DFT results

When O on N's site next to Si on Al's site in wurtzite AlN in P63mc (charge 0, Cs symmetry) is calculated with DFT-r2SCAN, the interatomic distance d_O–Al from the defect O, averaged over 3 adjacent Al atoms is 1.795 angstrom, the interatomic distance d_Si–N from the defect Si, averaged over 3 adjacent N atoms is 1.852 angstrom and the net integrated spin magnetization is 0 Bohr magnetons.